NH2/NH-terminated amorphous Si3N4 (4.3 NH2/nm², 4.3 NH/nm²), reaction N-[C6H12BO2]* + Ru(EtCp)2 → N-Ru(EtCp)* + [C6H12BO2]EtCp (Ru(EtCp)2 = bis(ethylcyclopentadienyl)ruthenium) at a full inhibitor layer of pinacolborane (bound by HBpin + H* → BC6H12O2* + H2; 1.7 per nm²), 1.16 nm² periodic slab, gas held at 10 Pa by transition-state theory on r²SCAN+rVV10 (remark: not checked against measurements; from a constrained structure, not a true saddle; its edge-sharing tetrahedra may be unusually reactive; one patch of a glass that a learned potential made; the final products' energy is unknown; the slab has a lower form; with estimated vibrations) → log10 of the net rate per site in s⁻¹, ignoring competing reactions (150 °C) -66.9, log10 of the net rate per site in s⁻¹, ignoring competing reactions (250 °C) -54.4, log10 of the net rate per site in s⁻¹, ignoring competing reactions (350 °C) -45.9
bare Ru(0001), reaction Ir(acac)3 → C15H20IrO6* + H* (by C-H scission; Ir(acac)3 = tris(acetylacetonato)iridium), 1.57 nm² cell, gas at 10 Pa by transition-state theory on rev-vdW-DF2//r²SCAN+rVV10 (remark: this method missed its lab check on sticking probabilities; assumes that the H is carried off; crowded by its periodic images; the adsorbed molecule has a nearly broken bond) → log10 of the net rate per site in s⁻¹, ignoring competing reactions (150 °C) 1.4, log10 of the net rate per site in s⁻¹, ignoring competing reactions (250 °C) 3.5, log10 of the net rate per site in s⁻¹, ignoring competing reactions (350 °C) 4.0, log10 of the net rate per site in s⁻¹, ignoring competing reactions (450 °C) 3.9
non-crystalline RuO2 skin on Ru(0001) carrying 3.8 OH groups per nm² (native oxide of ruthenium, modelled), reaction O-H* + Ru(EtCp)2 → O-Ru(EtCp)* + EtCpH (Ru(EtCp)2 = bis(ethylcyclopentadienyl)ruthenium) at a full inhibitor layer of bis(dimethylamino)dimethylsilane (bound by SiMe2(NMe2)2 + H* → SiC4H12N* + C2H7N; 1.9 per nm²), 1.57 nm² periodic slab, gas held at 10 Pa by transition-state theory on rev-vdW-DF2//r²SCAN+rVV10 (remark: not checked against measurements; a spectator ligand has slipped on or left its metal; its electronic state is in doubt; one patch of a glass that a learned potential made; with estimated vibrations) → log10 of the net rate per site in s⁻¹, ignoring competing reactions (150 °C) -27.5, log10 of the net rate per site in s⁻¹, ignoring competing reactions (250 °C) -22.5, log10 of the net rate per site in s⁻¹, ignoring competing reactions (350 °C) -19.1
pristine TiN(100), reaction [C2H5S]* + MoCl5 → Cl* + [C2H5S]MoCl4* at a full inhibitor layer of diethyl disulfide (bound by Et2S2 → 2 C2H5S*; 2.8 per nm²), 1.78 nm² periodic slab, gas held at 10 Pa by transition-state theory on r²SCAN+rVV10 (remark: not checked against measurements; from a constrained structure, not a true saddle; its electronic state is in doubt; the adsorbed precursor is ionized, so this holds only at about one per cell; the product can fall back, so it assumes a further step that takes 1 s; the top may be a constrained point on the way into the layer; with estimated vibrations) → log10 of the net rate per site in s⁻¹, ignoring competing reactions (250 °C) -2.0, log10 of the net rate per site in s⁻¹, ignoring competing reactions (400 °C) -4.0, log10 of the net rate per site in s⁻¹, ignoring competing reactions (550 °C) -5.9
a-SiO2 slab with 4.1 surface OH per nm², reaction O-H* + Ru(tmm)(CO)3 → O-Ru(CO)3(tmm·H)* (Ru(tmm)(CO)3 = tricarbonyl(trimethylenemethane)ruthenium) at a full inhibitor layer of phenylphosphonic acid (bound by PhPO3H2 + OH* → PC6H6O3* + H2O; 3.4 per nm²), less one molecule per cell,, 1.45 nm² periodic slab, gas held at 10 Pa by transition-state theory on ωB97M-V//r²SCAN+rVV10 (remark: not checked against measurements; one patch of a glass that a learned potential made; the product can fall back, so it assumes a further step that takes 1 s; the slab has a lower form; with estimated vibrations) → log10 of the net rate per site in s⁻¹, ignoring competing reactions (150 °C) -11.7, log10 of the net rate per site in s⁻¹, ignoring competing reactions (250 °C) -12.2, log10 of the net rate per site in s⁻¹, ignoring competing reactions (350 °C) -12.5
pristine W(110), reaction HfCpCl3 → Hf(C5H5)Cl2* + Cl* (HfCpCl3 = trichloro(cyclopentadienyl)hafnium) at a full inhibitor layer of butanethiol (bound by BuSH → C4H9S* + ½ H2; 6.1 per nm²), 1.48 nm² periodic slab, gas held at 10 Pa by transition-state theory on optB88-vdW//r²SCAN+rVV10 (remark: not checked against measurements; from a constrained structure, not a true saddle; its electronic state is in doubt; the final products' energy is unknown; with estimated vibrations) → log10 of the net rate per site in s⁻¹, ignoring competing reactions (150 °C) -62.0, log10 of the net rate per site in s⁻¹, ignoring competing reactions (250 °C) -50.5, log10 of the net rate per site in s⁻¹, ignoring competing reactions (350 °C) -42.7
p(2×2) asymmetric-dimer structure of clean Ge(100), reaction Si3H8 → Si2H5* + SiH3*, 1.28 nm² periodic slab, gas held at 10 Pa by transition-state theory on rev-vdW-DF2//r²SCAN+rVV10 (remark: this method missed its lab check on sticking probabilities; a lower path may exist; with estimated vibrations) → log10 of the net rate per site in s⁻¹, ignoring competing reactions (150 °C) -4.4, log10 of the net rate per site in s⁻¹, ignoring competing reactions (250 °C) -3.8, log10 of the net rate per site in s⁻¹, ignoring competing reactions (350 °C) -3.3, log10 of the net rate per site in s⁻¹, ignoring competing reactions (450 °C) -2.9
bare amorphous Al2O3 substrate, reaction [C6H6N]* + Ru(tmm)(CO)3 → [C6H6N]Ru(tmm)(CO)2* + CO (Ru(tmm)(CO)3 = tricarbonyl(trimethylenemethane)ruthenium) at a full inhibitor layer of aniline (bound by aniline → C6H6N* + H*; 2.7 per nm²), 1.11 nm² periodic slab, gas held at 10 Pa by transition-state theory on rev-vdW-DF2//r²SCAN+rVV10 (remark: not checked against measurements; an unconfirmed saddle; one patch of a glass that a learned potential made; with estimated vibrations) → log10 of the net rate per site in s⁻¹, ignoring competing reactions (150 °C) -15.9, log10 of the net rate per site in s⁻¹, ignoring competing reactions (250 °C) -12.8, log10 of the net rate per site in s⁻¹, ignoring competing reactions (350 °C) -10.7